| formula | system | theory | remark | result |
|---|---|---|---|---|
| the reaction CF2C(OH)CHC(CF3)OH* → CF3C(O)CHC(CF2)OH* + H* on Al/Cu-terminated η2-CuAl(001) (axes b < c < a) | - | rev-vdW-DF2 | not checked against measurements | reaction energy (each species adsorbed separately) -0.63 eV |
| loss of one H atom from adsorbed CH$_{3}$OH to the surface, forming CH$_{2}$OH* and H*, on Al-terminated Ni$_{2}$Al$_{3}$(10-11) | - | rev-vdW-DF2 | not checked against measurements | reaction energy (each species adsorbed separately) -0.50 eV |
| a-Si$_{2}$N$_{2}$O | reaction Si-N + CH3OH → Si-OCH3 + H-N of one molecule with one Si-N bond, for a single 1.74 Å bond selected for a low-lying final state, target Si attached to 1 O and 3 N, leaving N 3-fold coordinated by Si at 115° and 121° to the bond | PBE0-D3(BJ) on r2SCAN+rVV10 geometries | the same calculation in r2SCAN+rVV10 missed its lab check on reaction energies; a learned potential made the glass; the attacked bond doesn't fully break | reaction energy (from the free gas and the empty glass, negative if favourable) -0.93 eV |
| the reaction N(CH3)3* → CH3N(CH2)CH3* + H* on Al/Cu-terminated θ-CuAl2(101) | - | optB88-vdW//rev-vdW-DF2 | not checked against measurements | reaction energy (each species adsorbed separately) 0.37 eV |